Simulation summary

## hafnium tin oxide (HfSnO$_{4}$) [I4$_{1}$/a, tetragonal], under 4 GPa pressure
r2SCAN results
electron effective mass m*: 0.42 mₑ

## ordered MoSe$_{0.5}$S$_{1.5}$, 2D slab
PBEsol results
lattice parameter a: 3.171 Å
b-axis length: 5.488 Å
⟨d$_{NN}$⟩: 2.409 Å
vertical distance between the top and bottom atoms: 3.272 Å
minimum first-shell coordination distance d$_{min}$ of Mo: 2.384 Å
longest center-to-vertex distance in the Mo coordination polyhedron: 2.517 Å

## Ca$_{2}$Hg$_{2}$CTe [P$\bar{6}$, hexagonal]
PET-OMat-S (machine-learned potential) results
remark: without LO-TO splitting
highest phonon wavenumber at q = 0 (without LO–TO splitting): 273 cm-1

## ordered Sn$_{0.5}$Ge$_{0.5}$S$_{2}$, 2D slab
PBE results
electron affinity χ: 5.44 eV

## huntite-type LaFe$_{3}$B$_{4}$O$_{12}$, (0001)-plane biaxial strain: +1.5%, cell clamped out of plane
rSCAN results
remark: not the ground state
net magnetization: 0.75 μB/atom

## titanium chromium tungsten nitride (Ti$_{3}$CrW$_{2}$N$_{6}$) [P$\bar{6}$, hexagonal]
PBE results
computed bandgap: 0.00 eV

## MgZn3O4 [R3m], +3% uniaxial strain along [1-100], other dimensions held
PBEsol results
electron effective mass m*: 0.17 mₑ

## ordered Sn$_{0.4375}$Si$_{0.5625}$ [R3m, rhombohedral], -4.5% (0001) biaxial strain
PBEsol results
strain perpendicular to the (0001) plane: 3.002 %

## ordered MoS$_{1.5}$Se$_{0.25}$Te$_{0.25}$ [Pm, monoclinic]
PBE+D3(BJ) results
computed bandgap: 0.52 eV

## Ti$_{4}$Co$_{5}$Ni intermetallic [P4/mmm, tetragonal]
PBE results
lattice parameter a: 3.002 Å
cell parameter along the c axis: 14.10 Å
mass per unit volume: 7.118 g/cm3
⟨d$_{NN}$⟩: 2.527 Å
minimum first-shell coordination distance d$_{min}$ of Co: 2.471 Å
longest center-to-vertex distance in the Co coordination polyhedron: 3.002 Å

## rubidium telluride (Rb$_{2}$Te) [Fm$\bar{3}$m, cubic]
LDA results
computed smallest valence-to-conduction band gap at the same k-point: 2.134 eV

## Nb4CrGe3 [I4/mcm]
PBE results
maximum atom-resolved spin moment: 2.010 μB